{"compound": "dimerized Si(100) (2×1) with a monolayer of H, one on each dimer atom", "system": "Cl atom (in Cl5Si2; bonded to Si; one of 5 alike) of the adsorbed product of the step Si-H* + Si2Cl6 → Si-Si(SiCl3)Cl2* + HCl (SiCl3 = trichlorosilyl), coverage 0.85 × 10¹⁴ cm⁻²", "method": "r2SCAN+rVV10", "remark": "the product may have lower forms", "Cl–Si bond length [Å]": 2.03, "vertical distance above the highest heavy atom of the adsorbate-free surface [Å]": 5.6}
{"compound": "reaction CO* → C* + O* on Ir(111) precovered with 3.9 CH per nm²", "system": "lateral cell area: 1.03 nm²", "method": "r2SCAN+rVV10//rev-vdW-DF2", "remark": "not checked against measurements", "reaction energy with each species adsorbed separately [eV]": 1.63}
{"compound": "CCHO(a) → CCO(a) + H(a) on the Ru(10-11) facet", "method": "rev-vdW-DF2", "C–H distance in the transition state, breaking bond [Å]": 1.40, "imaginary frequency of the transition state (magnitude, rigid slab) [cm⁻¹]": 261, "net atomic Bader charges summed over the adsorbate in the transition state [e]": -0.71, "ΔZPE‡ (forward) [eV]": -0.13}
{"compound": "wurtzite AlN", "space_group": "P63mc", "system": "Se on N's site, charge +1, no free-carrier scattering, 1e20 defects/cm³, averaged over directions", "method": "r2SCAN + T-matrix and Boltzmann transport", "remark": "this method missed its lab check on dopants that give free carriers; the defect's scattering is probably a little low", "phonon thermal conductivity at 300 K with defect-induced force-constant changes but no mass difference [W/m-K]": 206}
{"compound": "the reaction CH3CH(OH)CH2NCH2* → CH3CH(O)CH2NCH2* + H* on Ni-terminated δ-Ni2Si(100) (axes b < a < c)", "method": "harmonic transition-state theory on r2SCAN+rVV10//rev-vdW-DF2", "remark": "the same calculation in rev-vdW-DF2 missed its lab check on barriers", "log10 of the forward rate constant in s⁻¹ at 200 °C": 4.9, "log10 of the forward rate constant in s⁻¹ at 300 °C": 6.0, "log10 of the forward rate constant in s⁻¹ at 400 °C": 6.9, "log10 of the reverse rate coefficient in s⁻¹ per surface site at 300 °C, for unit coverages of the reacting species": 1.1, "base-10 logarithm of the reactive sticking coefficient at 300 °C": 0.0}
{"compound": "a-SiO2 with 4.1 surface OH sites per nm²", "system": "band of the symmetric C-H stretch of CH2 bonded to two C (mixed with the symmetric C-H stretch of CH3 bonded to O; one mode per cell) at the reacting site after the step O-H* + Si(nPr)(OMe)3 → O-Si(nPr)(OMe)2* + MeOH, A_cell = 1.5 nm²", "method": "DFT-PBEsol", "remark": "not checked against measurements; one small patch, and a learned potential made the glass; the product may have lower forms; rough, from few k-points", "absolute IR intensity A per cell (E ∥ surface, both directions summed) [km/mol]": 8.4}
{"compound": "gas-phase reaction W(OEt)6 → WH(OEt)5 + MeCHO", "method": "transition-state theory on PBE0-D3(BJ)", "remark": "not checked against measurements", "log10 of the high-pressure-limit unimolecular rate constant k∞ in s⁻¹ at 200 °C": -11.4, "log10 of the high-pressure-limit unimolecular rate constant k∞ in s⁻¹ at 300 °C": -7.2, "log10 of the high-pressure-limit unimolecular rate constant k∞ in s⁻¹ at 400 °C": -4.2}
{"compound": "Si2N2O", "space_group": "No. 36", "system": "Vac_O center, overall spin moment 0 μB when the defect charge is +2, 1 μB when it is +1", "method": "HISS + one-dimensional multiphonon theory with HSE06 coupling", "remark": "one charge is never the lowest (negative U); from an extrapolated curve; other routes probably dominate; such values missed their lab check badly, and real capture can be far faster", "σ_n (direct multiphonon, 300 K, q = +2) [cm²]": 4.5e-21}
{"compound": "indium gallium zinc oxide (InGaZnO4)", "space_group": "No. 10", "system": "Vac_Ga-Vac_O, with an ordered cation distribution, O site with local environment 2 Ga + 2 Zn, mean neighbour distance 2.03 Å, net spin moment 1 μB when the charge is +2 and 2 μB when it is +1, in a metastable geometry when it is +1", "method": "DD-r2SCAN", "remark": "one charge is never the lowest (negative U)", "charge-state transition level (+2/+1) referenced to the VBM [eV]": 3.62, "charge-state transition level (+2/+1) under the CBM [eV]": 0.46}
{"compound": "cobalt atom replacing platinum in a free-standing 1T-PtSe2 monolayer", "method": "rev-vdW-DF2", "remark": "its spin or shape changed in this method; a lower bound, as the guest's own compounds aren't counted; not checked against measurements", "E_f(q = 0), Pt-rich, μ_Co = μ(hcp Co) [eV]": 0.88, "E_f(q = 0), Se-rich, μ_Co = μ(hcp Co) [eV]": 0.01}
{"compound": "reactant complex of the gas-phase reaction Ru(dmbd)(CO)2 + Si(NH2)(OSiH3)3 → RuH(NHSi(OSiH3)3)(dmbd)(CO)2", "system": "singlet; second reactant: a molecular model of an amino group on oxide; surface modeled: silicon oxynitride; dmbd: 2,3-dimethylbutadiene", "method": "PW6B95-D3(BJ)//ωB97X-D3(BJ)", "remark": "not checked against measurements", "relative enthalpy at 298 K (vs. separated reactants) [kJ mol⁻¹]": -99.6}
{"compound": "Mo(110), with half a layer of O in threefold hollows (2×1)", "system": "Cl atom (in Cl3Ti; bonded to Ti, and to 2 Mo of the surface) of the adsorbed product of the step TiCl4 → TiCl3* + Cl*, coverage 0.89 per nm²", "method": "RPBE ΔSCF on r2SCAN+rVV10 geometries", "remark": "not checked against measurements; the product may have lower forms", "Cl 2p3/2 core-level shift (CLS) from Cl bound to Ti in gas-phase TiCl4 after conversion to the vacuum scale by adding the adsorbate-free surface's work function [eV]": -2.31}